Computed values

With r2SCAN+U, we obtain for CoSnTeO6 [P-31c] a ΔHf of -1.43 eV/atom.

With r2SCAN, we obtain for orthorhombic ZrY [#63] a ΔHf of 0.07 eV/atom.

Calculations on orthorhombic Rh₃Mg₂Ge [#65] with r2SCAN yield a ΔHf of -0.65 eV/atom.

Calculations on rhombohedral RhTi₃Hf₂ [#166] with r2SCAN yield a ΔHf of -0.35 eV/atom.

Calculations on RbAg2Cd2Cl7 [I4/mmm] with r2SCAN+rVV10 yield a ΔHf of -1.31 eV/atom.

With r2SCAN+rVV10, we obtain for monoclinic PtZnCl₆ [#5] a ΔHf of -0.99 eV/atom.

With r2SCAN, we obtain for hexagonal Co₂ScC [#180] a ΔHf of -0.25 eV/atom.

With r2SCAN, we obtain for Au6ZnSn [C2/m] a ΔHf of -0.04 eV/atom.

Calculations on orthorhombic Sr₃B₂N₄ [#19] with r2SCAN yield a ΔHf of -1.29 eV/atom.

Calculations on trigonal GaCdIO₆ [#163] with r2SCAN yield a ΔHf of -1.08 eV/atom.

With r2SCAN+U, we obtain for orthorhombic RhFeCuO₄ [#20] a ΔHf of -1.17 eV/atom.

Calculations on VNi6Rh [Amm2] with r2SCAN yield a ΔHf of -0.06 eV/atom.